DFT results

compound & space group & functional & remark & enthalpy of formation [eV per atom] \\
\hline
AlGa$_2$P$_3$ & Cmc2$_1$, No. 36 & r2SCAN & - & -0.6 \\
S$_5$SeSnTi$_2$ & Cm, No. 8 & r2SCAN+rVV10 & - & -1.2 \\
HfGeN2O & I4mm & MACE-MPA-0 (machine-learned potential) & - & -1.2 \\
Ag2CdSiS2Se2 & Fmm2 & LAK & doubtful: it includes the strain energy of another functional's geometry & -0.6 \\
BeGeOs & I4mm, No. 107 & HSE06 & - & -0.3 \\
Br$_2$F$_4$HfK$_2$ & C2/m, No. 12 & r2SCAN+SOC & - & -3.1 \\
ReB2-type RuB2 & P63/mmc & r2SCAN & - & -0.3 \\
Al$_3$Ga$_4$InN$_8$ & R3m, No. 160 & PBEsol & - & -0.8 \\
Ba$_3$In$_4$O$_9$ & R3, No. 146 & mBEEF & doubtful: it includes the strain energy of another functional's geometry & -2.2 \\
CaAs2S3O & Cm & PBEsol & - & -0.9 \\
Mg2HgO3 & Cmcm & HSE06 & doubtful: it includes the strain energy of another functional's geometry & -1.8 \\
Cd$_3$SSe$_3$TeZn$_2$ & Cm, No. 8 & SevenNet-l3i5 (machine-learned potential) & - & -0.6 \\
InKO$_2$ & R3m, No. 160 & PBEsol & - & -1.6 \\
GeSn2S2Se4 & P3m1 & rVV10 & - & -0.3 \\
Ag$_2$S$_3$SeSnZn & Cm, No. 8 & HSE06 & - & -0.5 \\
CaS$_2$ & Immm, No. 71 & SevenNet-l3i5 (machine-learned potential) & - & -1.3 \\
CaCdSe2 & P4/mmm & HSE06 & doubtful: it includes the strain energy of another functional's geometry & -1.4 \\
AuIn$_2$SbTe$_2$ & I$\bar{4}$m2, No. 119 & HSE06 & - & -0.3 \\
Mo$_3$S$_7$SeSn & P3m1, No. 156 & r2SCAN & doubtful: it includes the strain energy of another functional's geometry & -0.7 \\
MgHf4InC2 & P-6m2 & r2SCAN+D3(BJ)-ATM & - & -0.7 \\
FSeY & P4/nmm, No. 129 & PBEsol & - & -2.4 \\
HgMg$_3$Se$_2$Te$_2$ & R3m, No. 160 & LDA & - & -0.8 \\
PdTeI2 & P21/m & rVV10 & - & -0.5 \\
MoPt & P4/mmm, No. 123 & r2SCAN+rVV10 & - & -0.3 \\